According to r²SCAN (on a learned potential's structures, which DFT didn't relax again where its forces were small, with any size correction from that potential's own relaxations), tetragonal LiAgO (No. 139) (ion: Ag, by: vacancy, directions: 3) has an Em (Ag vacancy, 3D) of 0.59 eV.